Calculated properties

The (10-10) facet of hexagonal diamond silicon (slab thickness 6.7 Å, H-passivated) was studied in DFT (PBEsol), where its ionisation energy equals 4.67 eV.

An isolated sheet of trigonal WSeTe (P-3m1) (3-layer stack) was studied in rev-vdW-DF2 (remark: doubtful), where its ionisation energy equals 4.37 eV.